DFT results

WC run on monoclinic Al5 As4 N1 [#8] finished: calculated smallest direct gap = 0.563 eV
SOGGA run on orthorhombic La2 Rh4 Si3 Ti1 [#21], As replacing Si (4-fold site), on 1 of 9 sublattice sites finished: density of states within about 0.4 eV of the Fermi level = 0.671 states/eV per atom
SG4 run on AgIn3As2Se2 [P-4m2], neutral As vacancy, 32-atom cell, from the pure elements finished: formation energy = 2.28 eV
hybrid DFT (HSE06) run on B2 MnPd [Pm-3m], Ag substituting for Pd, 1 in 16 (remark: doubtful: the result may have an error that comes from the set-up or the analysis) finished: largest spin moment on one atom = 4.417 μB